{"formula": "orthorhombic SrLaAgSe₃", "sg": "Pnma", "xc": "hybrid DFT (HSE06)", "calculated direct band gap [eV]": 2.16, "calculated E_gap with SO coupling [eV]": 2.13}
{"formula": "MnIn2SbO8", "sg": "Cmmm", "xc": "hybrid DFT (HSE06)", "calculated direct band gap [eV]": 0.46}
{"formula": "monoclinic NaNb₃Te₄O₁₆", "sg": "P2₁/m", "xc": "hybrid DFT (HSE06)", "calculated direct band gap [eV]": 3.22, "calculated E_gap with SO coupling [eV]": 3.19, "calculated smallest direct gap including spin–orbit coupling (SOC) [eV]": 3.22}
{"formula": "monoclinic SrBO₂(OH)", "sg": "P2₁/c", "xc": "hybrid DFT (HSE06)", "calculated direct band gap [eV]": 6.23, "calculated E_gap with SO coupling [eV]": 6.23}
{"formula": "orthorhombic K₅GaO₄", "sg": "Pmmn", "xc": "DFT (r2SCAN)", "calculated direct band gap [eV]": 2.41}
{"formula": "monoclinic PbAlO(AsO₄)", "sg": "C2/c", "xc": "hybrid DFT (HSE06)", "calculated direct band gap [eV]": 4.75, "calculated E_gap with SO coupling [eV]": 4.34, "calculated smallest direct gap including spin–orbit coupling (SOC) [eV]": 4.53}
{"formula": "orthorhombic K₂LiAgSe₂", "sg": "Ibam", "xc": "r2SCAN+rVV10", "calculated direct band gap [eV]": 1.83}
{"formula": "monoclinic Li₂AlRhO₄", "sg": "C2/m", "xc": "hybrid DFT (HSE06)", "calculated direct band gap [eV]": 3.76, "calculated E_gap with SO coupling [eV]": 3.68}
{"formula": "Rb2PdTe3O12", "sg": "R-3m", "xc": "hybrid DFT (HSE06)", "calculated direct band gap [eV]": 3.00, "calculated E_gap with SO coupling [eV]": 2.93, "calculated smallest direct gap including spin–orbit coupling (SOC) [eV]": 3.00}
{"formula": "monoclinic CaSb₂S₄", "sg": "C2", "xc": "hybrid DFT (HSE06)", "calculated direct band gap [eV]": 2.14, "calculated E_gap with SO coupling [eV]": 2.11, "calculated smallest direct gap including spin–orbit coupling (SOC) [eV]": 2.11}
{"formula": "Rb2CoH5", "sg": "P4/mmm", "xc": "hybrid DFT (HSE06)", "calculated direct band gap [eV]": 3.12, "calculated E_gap with SO coupling [eV]": 3.08}
{"formula": "trigonal K₂AgRhCl₆", "sg": "P-3m1", "xc": "hybrid DFT (HSE06)", "calculated direct band gap [eV]": 2.92, "calculated E_gap with SO coupling [eV]": 2.82}